Computed values

| Compound | Symmetry | System | Theory | Result |
|---|---|---|---|---|
| orthorhombic BiMnSnO5 | Pbam | temperature: 300 | Boltzmann equation in r²SCAN+U | average phonon linewidth-to-frequency ratio at 300 K from the Boltzmann transport equation with r2SCAN+U 2.53 %; relative contribution of phonon coherences to the lattice thermal conductivity at 300 K (BTE, r2SCAN+U) 20.00 % |
| Ni4VO5 | I4/m | temperature: 300 | Boltzmann equation in r²SCAN+U | average phonon linewidth-to-frequency ratio at 300 K from the Boltzmann transport equation with r2SCAN+U 1.54 %; relative contribution of phonon coherences to the lattice thermal conductivity at 300 K (BTE, r2SCAN+U) 2.15 % |
| orthorhombic KCoO2 | Pbca | temperature: 300 | Boltzmann equation in r²SCAN+U+rVV10 | average phonon linewidth-to-frequency ratio at 300 K from the Boltzmann transport equation with r2SCAN+U 5.70 %; relative contribution of phonon coherences to the lattice thermal conductivity at 300 K (BTE, r2SCAN+U) 49.00 % |
| tetragonal TiTa2O6 | P42/mnm | temperature: 300 | Boltzmann equation in r²SCAN+U | average phonon linewidth-to-frequency ratio at 300 K from the Boltzmann transport equation with r2SCAN+U 2.13 %; relative contribution of phonon coherences to the lattice thermal conductivity at 300 K (BTE, r2SCAN+U) 5.91 % |
| tetragonal WBO4 | I41/amd | temperature: 300 | Boltzmann equation in r²SCAN+U | average phonon linewidth-to-frequency ratio at 300 K from the Boltzmann transport equation with r2SCAN+U 0.60 %; relative contribution of phonon coherences to the lattice thermal conductivity at 300 K (BTE, r2SCAN+U) 1.00 % |
| orthorhombic Cu2SO4 | Fddd | temperature: 300 | Boltzmann equation in r²SCAN+U | average phonon linewidth-to-frequency ratio at 300 K from the Boltzmann transport equation with r2SCAN+U 18.34 % |
| Ni3MnO4 | Pm-3m | temperature: 300, grain: 20 | Boltzmann equation in r²SCAN+U | average phonon linewidth-to-frequency ratio at 300 K from the Boltzmann transport equation with r2SCAN+U 2.26 %; relative contribution of phonon coherences to the lattice thermal conductivity at 300 K (BTE, r2SCAN+U) 1.96 % |
| MgNiGeO4 | Imma | temperature: 300 | Boltzmann equation in r²SCAN+U+rVV10 | average phonon linewidth-to-frequency ratio at 300 K from the Boltzmann transport equation with r2SCAN+U 0.81 %; relative contribution of phonon coherences to the lattice thermal conductivity at 300 K (BTE, r2SCAN+U) 1.42 % |
| orthorhombic MnPdPt2O6 | Cmmm | temperature: 300 | Boltzmann equation in r²SCAN+U | average phonon linewidth-to-frequency ratio at 300 K from the Boltzmann transport equation with r2SCAN+U 0.86 %; relative contribution of phonon coherences to the lattice thermal conductivity at 300 K (BTE, r2SCAN+U) 0.64 % |
| trigonal MnSnSiO6 | P312 | temperature: 300 | Boltzmann equation in r²SCAN+U | average phonon linewidth-to-frequency ratio at 300 K from the Boltzmann transport equation with r2SCAN+U 0.57 %; relative contribution of phonon coherences to the lattice thermal conductivity at 300 K (BTE, r2SCAN+U) 0.56 % |
| orthorhombic AlIr2V3O12 | Imm2 | temperature: 300, grain: 50 | Boltzmann equation in r²SCAN+U | average phonon linewidth-to-frequency ratio at 300 K from the Boltzmann transport equation with r2SCAN+U 0.91 % |
| Ni6PtO8 | Fm-3m | temperature: 300 | Boltzmann equation in r²SCAN+U | average phonon linewidth-to-frequency ratio at 300 K from the Boltzmann transport equation with r2SCAN+U 1.89 %; relative contribution of phonon coherences to the lattice thermal conductivity at 300 K (BTE, r2SCAN+U) 2.40 % |
| 2H-CuCrO2 | - | temperature: 300, grain: 1000 | Boltzmann equation in r²SCAN+U | average phonon linewidth-to-frequency ratio at 300 K from the Boltzmann transport equation with r2SCAN+U 0.82 %; relative contribution of phonon coherences to the lattice thermal conductivity at 300 K (BTE, r2SCAN+U) 0.33 % |
| AlCr(BO3)2 | R-3 | temperature: 300 | Boltzmann equation in r²SCAN+U | average phonon linewidth-to-frequency ratio at 300 K from the Boltzmann transport equation with r2SCAN+U 0.56 %; relative contribution of phonon coherences to the lattice thermal conductivity at 300 K (BTE, r2SCAN+U) 0.75 % |
| orthorhombic Fe3OF5 | Cmmm | temperature: 300, grain: 50 | Boltzmann equation in r²SCAN+U | average phonon linewidth-to-frequency ratio at 300 K from the Boltzmann transport equation with r2SCAN+U 2.56 %; relative contribution of phonon coherences to the lattice thermal conductivity at 300 K (BTE, r2SCAN+U) 10.99 % |
| orthorhombic Cs5NiO4 | Pbca | temperature: 300 | Boltzmann equation in r²SCAN+U | average phonon linewidth-to-frequency ratio at 300 K from the Boltzmann transport equation with r2SCAN+U 8.70 % |
| tetragonal MgNiO2 | P4/mmm | temperature: 300 | Boltzmann equation in r²SCAN+U | average phonon linewidth-to-frequency ratio at 300 K from the Boltzmann transport equation with r2SCAN+U 0.99 %; relative contribution of phonon coherences to the lattice thermal conductivity at 300 K (BTE, r2SCAN+U) 0.52 % |
| triclinic Cs7Cu7O12(O2)2 | P-1 | - | Boltzmann equation in r²SCAN+U | average phonon linewidth-to-frequency ratio at 300 K from the Boltzmann transport equation with r2SCAN+U 9.56 % |
| monoclinic LiNiO2 | C2/m | temperature: 300 | Boltzmann equation in r²SCAN+U | average phonon linewidth-to-frequency ratio at 300 K from the Boltzmann transport equation with r2SCAN+U 2.19 %; relative contribution of phonon coherences to the lattice thermal conductivity at 300 K (BTE, r2SCAN+U) 2.03 % |
| tetragonal Ni2FeF6 | P42/mnm | temperature: 300 | Boltzmann equation in r²SCAN+U | average phonon linewidth-to-frequency ratio at 300 K from the Boltzmann transport equation with r2SCAN+U 1.66 %; relative contribution of phonon coherences to the lattice thermal conductivity at 300 K (BTE, r2SCAN+U) 5.27 % |
| triclinic Cu5V2O8 | P-1 | temperature: 300 | Boltzmann equation in r²SCAN+U | average phonon linewidth-to-frequency ratio at 300 K from the Boltzmann transport equation with r2SCAN+U 7.34 %; relative contribution of phonon coherences to the lattice thermal conductivity at 300 K (BTE, r2SCAN+U) 33.51 % |
| tetragonal Mg4MnO5 | I4/m | temperature: 300 | Boltzmann equation in r²SCAN+U | average phonon linewidth-to-frequency ratio at 300 K from the Boltzmann transport equation with r2SCAN+U 1.18 %; relative contribution of phonon coherences to the lattice thermal conductivity at 300 K (BTE, r2SCAN+U) 3.21 % |
| Tl2Mo4O13 | R3 | temperature: 300 | Boltzmann equation in r²SCAN+U | average phonon linewidth-to-frequency ratio at 300 K from the Boltzmann transport equation with r2SCAN+U 8.70 % |
| trigonal Mg2NiO3 | P-3m1 | temperature: 300 | Boltzmann equation in r²SCAN+U | average phonon linewidth-to-frequency ratio at 300 K from the Boltzmann transport equation with r2SCAN+U 0.95 %; relative contribution of phonon coherences to the lattice thermal conductivity at 300 K (BTE, r2SCAN+U) 1.47 % |
| triclinic CuTeCl5 | P-1 | - | Boltzmann equation in r²SCAN+U+rVV10 | average phonon linewidth-to-frequency ratio at 300 K from the Boltzmann transport equation with r2SCAN+U 8.40 % |
| PbCu6O8 | Fm-3m | temperature: 300, grain: 50 | Boltzmann equation in r²SCAN+U | average phonon linewidth-to-frequency ratio at 300 K from the Boltzmann transport equation with r2SCAN+U 1.08 %; relative contribution of phonon coherences to the lattice thermal conductivity at 300 K (BTE, r2SCAN+U) 1.76 % |
| K2Cu2(SeO3)3 | C2/m | temperature: 300 | Boltzmann equation in r²SCAN+U | average phonon linewidth-to-frequency ratio at 300 K from the Boltzmann transport equation with r2SCAN+U 4.80 %; relative contribution of phonon coherences to the lattice thermal conductivity at 300 K (BTE, r2SCAN+U) 31.00 % |
| cubic Mn4B6O13 | I-43m | temperature: 300 | Boltzmann equation in r²SCAN+U | average phonon linewidth-to-frequency ratio at 300 K from the Boltzmann transport equation with r2SCAN+U 1.00 %; relative contribution of phonon coherences to the lattice thermal conductivity at 300 K (BTE, r2SCAN+U) 3.00 % |
| orthorhombic VO | Cmcm | temperature: 300 | Boltzmann equation in r²SCAN+U | average phonon linewidth-to-frequency ratio at 300 K from the Boltzmann transport equation with r2SCAN+U 0.60 %; relative contribution of phonon coherences to the lattice thermal conductivity at 300 K (BTE, r2SCAN+U) 1.00 % |
| tetragonal NiPdO2 | I4122 | temperature: 300 | Boltzmann equation in r²SCAN+U | average phonon linewidth-to-frequency ratio at 300 K from the Boltzmann transport equation with r2SCAN+U 0.95 %; relative contribution of phonon coherences to the lattice thermal conductivity at 300 K (BTE, r2SCAN+U) 0.93 % |
| tetragonal Mg4VO5 | I4/m | temperature: 300, grain: 20 | Boltzmann equation in r²SCAN+U | average phonon linewidth-to-frequency ratio at 300 K from the Boltzmann transport equation with r2SCAN+U 0.67 %; relative contribution of phonon coherences to the lattice thermal conductivity at 300 K (BTE, r2SCAN+U) 1.65 % |
| monoclinic NiSnSi2O7 | C2 | temperature: 300 | Boltzmann equation in r²SCAN+U | average phonon linewidth-to-frequency ratio at 300 K from the Boltzmann transport equation with r2SCAN+U 3.00 %; relative contribution of phonon coherences to the lattice thermal conductivity at 300 K (BTE, r2SCAN+U) 11.00 % |